| Compound | Space group | Method | Density of states within about 0.2 eV of the Fermi energy [states/eV per atom] |
|---|---|---|---|
| Ca3Mg4Y2 intermetallic | P-3m1, #164 | MS-B86bl | 0.897 |